Computed values

With DFT-PBE, we obtain for Cd1 Ce2 Pb1 Pt2 (space group #8) (+4.5% biaxial strain in the (001) plane) (remark: doubtful) an E(ε) − E(0) of 30.17 meV per atom.
With PET-OMAD-S (machine-learned potential), we obtain for Cd6 S3 Se1 Te2 (space group #156) a C44 of 13.29 GPa, a ν_VRH of 0.365, a longitudinal wave velocity of the polycrystalline aggregate of 3.595 km s⁻¹, a polycrystalline transverse sound velocity of 1.658 km s⁻¹ and a Debye temperature from elastic constants of 182.6 K.